According to r²SCAN+SOC, Al3 Ca2 Zn1 [R-3m, #166] has a heat of formation of -0.35 eV atom⁻¹.
At the GGA-PBEsol level, Br2 Cl4 Pt1 Tl2 [I4/mmm, #139] shows a heat of formation of -0.79 eV atom⁻¹.
At the r2SCAN meta-GGA level, In1 Lu7 O12 [Pm, #6] shows a heat of formation of -3.48 eV atom⁻¹.
According to optB88-vdW, ordered BaTe0.5SeS0.5 [P1, #1] has a heat of formation of -1.46 eV atom⁻¹.
At the HSE06 hybrid DFT level, Ag1 Cu3 In1 Mg1 [R3m, #160] shows a heat of formation of -0.09 eV atom⁻¹.
According to DFT-LDA, Mg5STe4 [I-4m2] has a heat of formation of -0.95 eV atom⁻¹.
According to WC, La2 O6 Pb1 Sr1 [R-3, #148] has a heat of formation of -2.63 eV atom⁻¹.
According to rVV10, Cr1 Fe1 Mn2 Ti2 [C2/m, #12] (remark: doubtful: it includes the strain energy of another functional's geometry) has a heat of formation of -0.23 eV atom⁻¹.
According to r²SCAN+rVV10, Y2AuO2 [I4/mmm] has a heat of formation of -2.93 eV atom⁻¹.
At the HSE06 hybrid DFT level, NaGeN [P63mc] shows a heat of formation of -0.16 eV atom⁻¹.
According to HSE06 hybrid DFT, Ca2 O3 Sc1 [Immm, #71] has a heat of formation of -2.91 eV atom⁻¹.
According to WC, RbKZn2P2 [P-3m1] has a heat of formation of -0.44 eV atom⁻¹.
At the DFT-LDA level, Ge4 Mo3 Si2 [C222, #21] (remark: doubtful: it includes the strain energy of another functional's geometry) shows a heat of formation of -0.27 eV atom⁻¹.
According to DFT-LDA, RbAg2YCl6 [R-3] has a heat of formation of -1.66 eV atom⁻¹.
According to HSE06 hybrid DFT, RbNaLiAs [R3m] has a heat of formation of -0.50 eV atom⁻¹.
According to PET-OMAD-S (machine-learned potential), As2 Ga6 N3 P1 [P31m, #157] has a heat of formation of -0.15 eV atom⁻¹.